First-principles data

ZrO2 (011) surface (monoclinic, bulk space group P21/c), bare, lowest termination found | r²SCAN+rVV10 (remark: not checked against measurements) | surface energy: 1.80 J/m²